DFT results

Formula & Symmetry & System & Theory & Remark & E$_{surf}$ [J/m2] \\
\hline
AlAsO$_{4}$ (100) & P2$_{1}$ & t$_{film}$ = 13.3 Å & r²SCAN+D4 & doubtful: a missing or small moment may come from starting with too little spin, or none & 2.23 \\
CaMn$_{2}$Sb$_{2}$ (11-20) & P-3m1 & t$_{film}$ = 6.3 Å & DFT (LDA) & not the ground state; doubtful: it includes the strain energy of another functional's geometry & 0.79 \\
Tl$_{4}$InBr$_{5}$ (100) & I4/m & t$_{film}$ = 15.5 Å & hybrid DFT (HSE06) & - & 0.08 \\
AgCu (11-20) & R-3m & t$_{film}$ = 5.5 Å & DFT (PBEsol) & - & 1.34 \\
LuScO3 & Pnma & (100) surface, 8.4 Å film & hybrid DFT (HSE06) & - & 1.42 \\
Ta3W4Mo & P4/mmm & (110) surface, 11.3 Å film & hybrid DFT (HSE06) & doubtful: it includes the strain energy of another functional's geometry & 3.33 \\
BaYAgSe$_{3}$ (110) & Cmcm & t$_{film}$ = 8.1 Å & DFT (r2SCAN) & - & 0.60 \\
Sr3BiS4 & I4/mmm & (100) surface, 12.0 Å film & hybrid DFT (HSE06) & doubtful: it includes the strain energy of another functional's geometry & 0.30 \\